Calculated properties

* the reaction BOC(CH3)(CHC(CH3)(O))* → acac* + B* on Mo(110), acac: acetylacetonate: RPBE//rev-vdW-DF2 forward barrier Ea,fwd, referenced to the adsorbed reactant 1.13 eV
* (2×1)-reconstructed Si(100) carrying one F on every dimer atom, etch step (*Si)2(*SiF)Si• + SF6(g) → (*Si)2(*SiF)SiF + SF5(g) (the dangling bond taking F from SF6), periodic surface cell, 1.18 nm² in area: HSE06-D3(BJ)//r2SCAN+rVV10 with a ωB97M-V cluster correction (remark: r2SCAN+rVV10 missed its lab check on barriers; semilocal DFT tends to lower or remove radicals' barriers) energy barrier from the adsorbed state 0.82 eV, relative energy of the transition state, with the separated reactants as zero 0.60 eV, overall activation barrier including product desorption (maximum energy increase from any state to a subsequent one) 0.82 eV
* alpha-quartz SiO₂, pair made of a fluorine interstitial defect and a fluorine interstitial defect, charge -1, spin 1/2, about C1 symmetry, nucleus: O with 2 Si at 1.63 to 1.75 Å, 2.25 Å from the atom with the most spin: r2SCAN on HSE06 geometries (remark: this charge is never the stable one; HSE06, which gave the structure, may spread the hole too far; in a test radical the isotropic part was over 25% off the all-electron value) isotropic ¹⁷O hyperfine constant A_iso -53.8 MHz, b(¹⁷O) in A∥ = a + 2b -58.8 MHz
* rhombohedral YOF, molybdenum interstitial defect, under the most favourable growth conditions for the dopant, Δμ_Mo = 0 eV relative to the elemental phase: r2SCAN with HSE06 band edges (remark: a lower state may be missing; not checked against measurements) defect formation energy of the +2 charge state for EF at the valence band edge -2.35 eV, defect formation energy of the +1 charge state for EF at the valence band edge 1.65 eV, defect formation energy of the 0 charge state for EF at the valence band edge 7.09 eV, formation energy for EF in the middle of the band gap 4.28 eV
* clean 2×1 Si(001) with all top-layer sites occupied by germanium, reaction N (adatom) + Ge (top layer) → N (top layer) + Ge (adatom) (an adatom's exchange into the top layer), slab model with a 2.36 nm² lateral cell: transition-state theory on rev-vdW-DF2//r2SCAN+rVV10 (remark: not checked against measurements) log10 k (k in s⁻¹) at 400 °C 9.9, log10 k (k in s⁻¹) at 600 °C 10.5, log10 k (k in s⁻¹) at 800 °C 10.8, log10 k (k in s⁻¹) at 1000 °C 11.1
* gaseous CFClI, name: chlorofluoroiodomethyl radical: ωB97X-D3(BJ) mode 1 harmonic frequency (6 modes sorted low to high) 202 cm^-1, mode 2 harmonic frequency (6 modes sorted low to high) 295 cm^-1, mode 3 harmonic frequency (6 modes sorted low to high) 402 cm^-1, mode 4 harmonic frequency (6 modes sorted low to high) 504 cm^-1, mode 5 harmonic frequency (6 modes sorted low to high) 904 cm^-1, mode 6 harmonic frequency (6 modes sorted low to high) 1182 cm^-1
* Cl at the asymmetric 35.4° grain boundary (1 -4 1)/(-11 -4 5) (Σ27) in L12 Al3Sc, lowest-lying configuration found, 1.88 solute atoms nm⁻²: GGA-PBEsol (remark: not checked against measurements; the solute changed the boundary's structure; a lower structure may exist) total segregation energy divided by the number of solute atoms (from the most stable site in bulk Al₃Sc, negative if bound) -4.28 eV
* amorphous HfO2 on amorphous In2O3, In atom (bonded to 5 O at 2.05 to 2.26 Å; 2.8 Å from the defect's centre; 2.4 Å into the amorphous In2O3 from the interface) at an O vacancy with added NH (charge +4; 1.3 Å into the amorphous In2O3 from the interface) in a stack: HSE06 ΔSCF (remark: atoms' shifts narrowly missed their lab check; one small model of the interface; includes a wider rearrangement of the stack; atoms move off their sites; the passivant doesn't stay bonded at the defect) indium 3d binding energy minus its average over the interior of the amorphous In₂O₃ lacking the defect 0.52 eV
* gas-phase reaction Al(CH2CHCH2)(C2H5)2 → Al(C2H5)2 + CH2CHCH2: a collision-limit estimate on ωB97M-V//PBE0-D3(BJ) with Lindemann falloff (remark: not checked against measurements) log10 of the upper limit to the rate constant in s⁻¹ at 300 °C in 100 Pa of N₂ -8.0
* V_O defect in amorphous In-Ga-Zn oxide, In/Ga/Zn = 2/1/3, simulation cell of 162 atoms, sample ID 2: HSE06 + transition-state theory with r2SCAN prefactors (remark: a learned potential made the glass; not checked against measurements; corrected for the glass's own relaxation) trap-limited defect diffusivity at 300 °C as log10(D in cm²/s), EF at the CBM, trapping in charge state 0 -8.4
* baddeleyite-type HfO₂, carbon interstitial defect, charge +4, C1 symmetry, local vibrational mode: the 3rd highest of 4: r²SCAN (remark: its lab check passed, but had no case like this; the structure may be metastable in r2SCAN) change in harmonic wavenumber when the defect's carbon-12 atom is replaced by carbon-13 -27.9 cm^-1
* gaseous InMe2(nBu)⁺, doublet, cation of: butyldimethylindium: ωB97X-D3(BJ) distance from the In centre to the nearest ligand C atom 2.098 Å, max. central atom-ligand distance d(In-C) 2.528 Å, smallest carbon–indium–carbon angle 99 deg, largest carbon–indium–carbon bond angle 160 deg
* Ga-doped layered hexagonal Zn₀.₆₇Mg₀.₃₃O with charge-compensating cation vacancies (Ga on 12.5%, vacancies on 6.25% of cation sites), layers held flat, zero stress, one Zn₂₃Mg₁₆Ga₆O₄₈ special quasirandom structure (SQS): HSE06 on r2SCAN+rVV10 geometries (remark: not checked against measurements) relative energy (wurtzite phase = 0) 25.5 meV per formula unit
* amorphous HfO2 on amorphous SiO2, O atom (bonded to 1 H at 0.97 Å and 3 Hf at 2.15 to 2.33 Å; bonded to the added H; 4.4 Å into the amorphous HfO2 from the interface) at interstitial H (charge +1; 4.6 Å into the amorphous HfO2 from the interface) in a stack: PBEsol ΔSCF on HSE06 geometries (remark: atoms' shifts narrowly missed their lab check; one small model of the interface) O 1s core-level shift (CLS) referenced to the same atom in the defect-free cell 2.33 eV, initial-state contribution to the O 1s core-level shift relative to the same atom without the defect 1.64 eV, final-state term of ΔEB(O 1s) relative to the same atom in the defect-free model 0.69 eV
* aqueous cleavage of the Si-C bond of Si(OH)3-CH2OH (a cluster model of a low-k film, as made or after a plasma) by HF2⁻, 3 added explicit waters, c(etchant) = 1 mol/L, along the associative path: PBE0-D3(BJ)/SMD//B3LYP-D4 (remark: this method missed its lab check; B3LYP-D4 and ωB97M-V disagree, so the saddle may be misplaced) ΔG‡(25 °C, largest rise from reactants or any earlier minimum) 139.7 kJ mol⁻¹, log10 of the reaction rate per bond in 1/s from the Eyring equation at 25 °C with 1 M etchant -11.7
* amorphous In-Ga-Zn oxide (In:Ga:Zn = 1:3:6), Zn atom (bonded to 4 O; 2.57 Å from the defect) at interstitial H (charge -1; as a hydroxyl; nearest metals Zn at 2.4 Å, Zn at 2.4 Å, Zn at 2.6 Å, Zn at 2.7 Å and In at 2.7 Å): LAK on r2SCAN geometries (remark: such values missed their lab check; a learned potential made the glass; it may ionize in a larger cell; metals trap two of the electrons, and in HSE06 such forms are almost never as stable as charge +1) zinc-67 quadrupolar coupling C_Q 25.7 MHz
* an isolated pair of neutral Rb and Ta atoms, lowest electronic state found, head-on collision, by centre-of-mass energy: scalar-relativistic MP2 (remark: not checked against measurements) r_min(E = 300 eV) 0.934 Å, r_min(E = 1000 eV) 0.688 Å
* CoSi₂(111) (bare, Si-Co-Si termination), N atom (in C8H21N2Si; bonded to H, C and Si) of reacted SiH2(NHtBu)2 (split into C8H21N2Si (on Co and Si) and H (on Co and Si)), adsorbed at a surface density of 0.91 × 10¹⁴ per cm²: RPBE ΔSCF on r2SCAN+rVV10 geometries (remark: not checked against measurements; other products may be lower) core-level N 1s binding-energy shift (relative to N bonded to H, C and Si in gaseous SiH2(NHtBu)2, after adding the adsorbate-free surface's work function) -0.58 eV
* amorphous Al₂O₃ capped with amorphous HfO₂, O atom (bonded to 1 Al at 1.70 Å and 1 Hf at 1.90 Å with an angle of 147°; 1.5 Å from the defect's centre; 0.4 Å into the amorphous Al2O3 from the interface) at an O vacancy (charge +2; 0.5 Å into the amorphous Al2O3 from the interface) in a stack: HSE (remark: one small model of the interface; includes a wider rearrangement of the stack) net charge on O from ground-state IAO population analysis -0.79 e
* bare Rh(111), N atom (bonded to 2 C and Zr, and to Rh of the surface; one of 3 alike) of intact adsorbed Zr(NMe2)4, coverage 1.01 per nm²: r2SCAN ΔSCF on r2SCAN+rVV10 geometries (remark: not checked against measurements) N 1s core-level shift with respect to N bound to 2 C and Zr in gaseous TDMAZ after adding the adsorbate-free surface's work function 0.79 eV, initial-state part of the N 1s shift (relative to N bonded to 2 C and Zr in gaseous Zr(NMe2)4, after adding the adsorbate-free surface's work function) 3.09 eV, final-state (screening) part of the N 1s shift (relative to N bonded to 2 C and Zr in gaseous Zr(NMe2)4, after adding the adsorbate-free surface's work function) -2.30 eV
* β-ZrF₄ (100) surface, reaction Zr* + 4 F* + 3 HI(g) → Zr vacancy + ZrFI3(g) + 3 HF(g) at a top Zr atom (originally bonded to 6 F), periodic surface cell, 1.54 nm² in area: ωB97M-V//r2SCAN+rVV10 (remark: r2SCAN+rVV10 missed its lab check on which materials etch) net reaction energy per atom removed 4.55 eV
* wurtzite Al0.75Sc0.25N with Zn on 8.33% of the cation sites and Hf on 8.33% of the cation sites, stress-free, one quasi-random Al28Sc12Hf4Zn4N48 cell, single domain: r²SCAN (remark: the same calculation in r2SCAN+rVV10 missed its lab check) piezoelectric charge constant d33 21.5 pm/V, piezoelectric charge constant d31 -7.9 pm/V, piezoelectric charge constant d15 -2.7 pm/V, substrate-clamped piezoelectric response d33,f along c 11.71 pm/V
* Hf on Ta's site in amorphous Ru50Ta50, mean over sites: RPBE on r2SCAN geometries (remark: the same calculation in r2SCAN missed its lab check; a learned potential made the glass; only 2 sites gave a value; sites were chosen for an easy hop of the host's atom) vacancy-mechanism activation energy referenced to Ta self-diffusion, ΔEm − Eb with Eb positive for attraction -0.44 eV
* a-InGaZnO₄ (cooling rate 3 K/ps), O atom (neighbours In at 2.02 Å (which has 5 O), In at 2.05 Å (5 O), In at 2.17 Å (5 O); 2.24 Å from the defect) at an O vacancy (charge +2; the missing O was bonded to 3 In; nearest metals In at 2.3 Å, In at 2.6 Å, In at 2.7 Å, Ga at 2.8 Å and Ga at 3.1 Å): r2SCAN with a full core hole (remark: such values missed their lab check; a learned potential made the glass) O K-edge absorption onset shift relative to the same atom without the defect -0.08 eV, defect-induced shift of the same atom's O K-edge absorption centroid -0.11 eV